Crystal	Symmetry	Method	Energy of formation [eV per atom]
RbNaCdS2	I-4m2	r²SCAN	-1.12
LaLuO3	P-6m2	SevenNet-l3i5 (machine-learned potential)	-3.30